Calculated properties

Compound, Case, Functional, B-O Wiberg bond order (bond to the leaving group), Intrinsic atomic orbital charge on the central B [e], Intrinsic atomic orbital charge on the leaving O [e]
second intermediate in the aqueous cleavage of the B-O bond of BF2-OSi(OH)3 (a cluster model of borosilicate glass) by H3PO4 with H3O⁺, "3 further explicit waters, etchant at 1 mol/L, its parts already together, associative path; at this point: adduct", ωB97M-V/SMD//B3LYP-D4, 0.59, 1.03, -0.76
second transition state in the aqueous cleavage of the B-O bond of B(OH)2-OSi(OH)3 (a cluster model of borosilicate glass) by OH⁻, "4 further explicit waters, etchant at 1 mol/L, associative path; at this point: B-O breaks", ωB97M-V/SMD//B3LYP-D4, 0.27, 0.90, -1.00
first intermediate in the aqueous cleavage of the B-O bond of B(OH)F-OSi(OH)3 (a cluster model of borosilicate glass) by F⁻ with NH4⁺, "3 further explicit waters, etchant at 1 mol/L, its parts already together, associative path; at this point: adduct", ωB97M-V/SMD//B3LYP-D4, 0.80, 1.00, -0.92